(NH₄)₂NaInF₆ (Fm3̄m) by r²SCAN => bulk modulus B 51 GPa
orthorhombic Cu₂CdGeS₄ by r²SCAN+rVV10, without spin-orbit coupling, over all directions => electron band mass 0.17 m_0
CaMgSiO₄ olivine, neutral Si vacancy, under silicon-rich conditions by r²SCAN => formation enthalpy 13.1 eV
AgBi₂S₃Cl (P2₁/m) by HSE => calculated smallest direct gap 1.96 eV, calculated Eg^SOC 1.17 eV
Rh2Pd3 (R-3m), (0001) surface by r²SCAN => *OH adsorption energy ΔE from r2SCAN 0.54 eV
CuHg₂BS₄ (Pmn2₁) by HSE => calculated E_gap 1.5 eV
kagome CoSn, (0001) surface, slab: large by r²SCAN => C adsorption energy (r2SCAN) 2.14 eV, O adsorption energy (r2SCAN) -0.30 eV, r²SCAN adsorption energy difference ΔE_C* − ΔE_O* 2.448 eV
magnesium indium gallium oxide (MgInGaO₄) (R3m) by HSE => atomic volume 12 Å³ per atom
Zr2I3Cl3 (Amm2) by r²SCAN+rVV10 => calculated density 4.10 g cm⁻³, decomposition energy ΔEd (compound minus competing phases) 22 meV atom⁻¹, cohesive energy 4.10 eV per atom
Mg-Zn compound Mg₅Zn₆ (Cmmm) by r²SCAN => calculated density 4.45 g cm⁻³, decomposition energy ΔEd (compound minus competing phases) 39 meV atom⁻¹, cohesive energy 1.68 eV per atom, density of states at the Fermi energy 0.25 per eV per atom
eta-carbide Ti₃NiAl₂C by r²SCAN => atomic volume 13 Å³ per atom
Ti-Ir-Al compound TiIr₃Al₂ (P3̄m1), (112̄0) surface by r²SCAN => γ_surf 1.7 J/m2